Computed values

D019 GaTi3 (P6_3/mmc, No. 194) | r2SCAN+SOC (remark: doubtful: it includes the strain energy of another functional's geometry) | formation enthalpy: -0.36 eV per atom
In3Al2P4As (Cm) | r²SCAN | lattice parameter a: 13.47 Å | b-axis lattice constant: 4.073 Å | length of lattice vector c: 9.996 Å
orthorhombic ordered W0.25Mo0.75Te2 (Imm2, No. 44), neutral Mo_i, 24-atom cell | rev-vdW-DF2 | greatest distance moved by any host atom: 0.813 Å
Ti3Nb2CN4 (Cm), Ta substituting for Nb (next to 2 C and 4 N), 16.7% Ta | r²SCAN | lattice parameter a: 10.15 Å | b-axis lattice constant: 3.059 Å | length of lattice vector c: 7.513 Å | mean dopant-site bond length (CN = 6): 2.175 Å | relative change in mean atomic volume: -0.070 %
monoclinic ordered Sn0.25Ge0.5Si0.25O2 (Pm, No. 6) | r²SCAN | mean atomic volume: 9.6 Å³ per atom
orthorhombic GeN2Zn, (010) facet, 6.5 Å film | GGA-PBEsol | VBM depth below vacuum: 6.01 eV
orthorhombic ordered Hf0.25Zr0.25Ti0.5O2 (Cmm2, No. 35), vanadium substitutional on Ti (site 1 of 2), 12.5% V | r²SCAN | lattice parameter a: 6.657 Å | b-axis lattice constant: 6.682 Å | length of lattice vector c: 6.206 Å | mean dopant-site bond length (CN = 6): 1.957 Å | relative change in mean atomic volume: -0.310 %
ordered As2Se1.5S1.5, free-standing 2D crystal | LDA (remark: doubtful) | VBM depth below vacuum: 5.32 eV
cubic ordered Al0.75In0.25N (P-43m, No. 215) | HSE06@PBE | calculated widest DOS gap near the Fermi level EF: 3.542 eV | calculated ε(lowest unoccupied) − ε(highest occupied): 3.542 eV
rhombohedral ordered Cd0.5Zn0.5S (R3m, No. 160), (11-20) facet, 5.9 Å film | GGA-PBEsol | VBM depth below vacuum: 5.93 eV
monoclinic ordered Ge0.5Si2.5N4 (Pm, No. 6), S_N (site 5 of 8), 1 in 16 | GGA-PBEsol | calculated widest DOS gap near the Fermi level EF: 3.176 eV | calculated ε(lowest unoccupied) − ε(highest occupied): 0.000 eV
trigonal Si2Ti2Y (P-3m1, No. 164) | GGA-PBEsol | DOS near EF (about ±0.4 eV): 0.864 states/eV per atom | degree of spin polarisation around EF: 3.22 % | maximum site-projected spin moment: 0.545 μ_B